Simulation summary

Compound & Symmetry & System & Method & Remark & Result \\
\hline
PdSnS & Pca2$_{1}$ & - & DFT-PBEsol & - & shear modulus (Hill average) 49.45 GPa; Young's modulus (Hill average) 129.4 GPa; Poisson's ratio (Hill average) 0.308; longitudinal speed of sound in a polycrystal 4.880 km/s; transverse speed of sound in a polycrystal 2.570 km/s; elastic Debye temperature 320.5 K \\
Sc$_{4}$In$_{3}$N$_{7}$ & Imm2 & Pb at the In position (site 3 of 3), 1-in-6 replacement & DFT-r2SCAN & - & substitution energy 2.7 eV \\
Al$_{5}$NAs$_{3}$Sb & P1 & Si at the Sb position, 1-in-4 replacement & DFT (LDA) & doubtful: it includes the strain energy of another functional's geometry & substitution energy 0.6 eV \\
Hf3ZrO8 & I-42m & - & DFT-r2SCAN & - & volume 11 Å³ per atom \\
Fe$_{7}$GaAl$_{4}$ & P-3m1 & - & DFT-PBEsol & - & transverse speed of sound in a polycrystal 3.361 km/s; elastic Debye temperature 488.9 K \\
FePdP(100) surface & P4/nmm & slab thickness = 7.2 Å & MGGAC & - & net magnetic moment 0.8 μB per atom \\
In2GaSe2S & P3m1 & P substituting for Se (site 2 of 4), 1 in 16 & DFT (LDA) & doubtful: it includes the strain energy of another functional's geometry & substitution energy 1.9 eV \\
In$_{3}$Ga$_{2}$Al$_{3}$P$_{8}$ & Pm & - & DFT-HSE06 & - & calculated widest gap near the Fermi level 2.014 eV; calculated gap between filled and empty levels 2.014 eV \\
Y$_{6}$P$_{3}$TeSe$_{2}$ & P-1 & S at the Se position, 1-in-6 replacement & MACE-MPA-0 (machine-learned potential) & - & substitution energy -0.2 eV \\
Sc2InN3 & C2/c & (010) surface, 4.8 Å film & r²SCAN+rVV10 & - & work function 4.3 eV \\
Tl$_{2}$ZrF$_{6}$ & P-3m1 & Cd at the Tl position, 1-in-6 replacement & DFT-r2SCAN & - & substitution energy 1.8 eV \\
Fe$_{3}$Pt$_{4}$PdNi$_{4}$ & Pm & - & DFT-r2SCAN & - & density of states within about 0.4 eV of the Fermi level 0.637 states/eV per atom; spin polarisation near the Fermi level -55.43 %; largest spin moment on one atom 3.458 μB \\
KCuS & P6$_{3}$/mmc & Ag at the K position, 1-in-8 replacement & DFT-r2SCAN & - & substitution energy 2.5 eV \\
Ni$_{5}$Si$_{2}$ & Cccm & neutral Si vacancy, 28-atom host supercell & DFT (LDA) & - & density of states within about 0.4 eV of the Fermi level 0.739 states/eV per atom \\
AgAs$_{2}$(100) surface & P2$_{1}$/c & slab thickness = 11.7 Å & DFT-r2SCAN & - & ionization potential 4.4 eV \\
VSn$_{3}$S$_{8}$ & R-3m & - & DFT-r2SCAN & doubtful: the run may have ended in a false, metastable or unconverged electronic or spin state & density of states within about 0.4 eV of the Fermi level 0.406 states/eV per atom; spin polarisation near the Fermi level 61.56 %; largest spin moment on one atom 1.122 μB \\
La2BiFeO6 & R3 & - & DFT-HSE06 & - & lattice constant a 5.896 Å; lattice constant c 15.05 Å \\
Rb$_{5}$RhSeO$_{2}$ & P4/mmm & - & DFT-r2SCAN & - & largest spin moment on one atom 1.399 μB \\
NaLiV2Se4 & C2/m & - & PBEsol+DMFT & - & largest lasting moment of a d shell in the paramagnet 0.176 μB; largest instantaneous moment of a d shell 1.921 μB \\
Ba2Zn6Sn3 & P31m & neutral Zn interstitial, 33-atom cell & HSE12 & - & density of states within about 0.4 eV of the Fermi level 0.158 states/eV per atom \\
MgHgZn$_{2}$Te$_{4}$ & R3m & neutral Zn vacancy (site 2 of 2), 32-atom host supercell & DFT-r2SCAN & doubtful: the moment doesn't fit the electron count, so bands are partly filled on this k-mesh & net spin moment of the cell 0.741 μB; largest spin moment on one atom 0.112 μB \\
PbS$_{2}$(001) surface & Pnnm & slab thickness = 10.9 Å & WC & - & ionization potential 4.2 eV \\
Mg$_{2}$CdZnSe$_{4}$ & P3m1 & neutral Cd vacancy, 32-atom supercell, referenced to the pure elements & r²SCAN+rVV10 & - & formation energy 3.7 eV \\
MgZn$_{2}$Se$_{2}$Te(010) surface & Cm & slab thickness = 4.2 Å & MS0 & - & calculated band gap 3.1 eV \\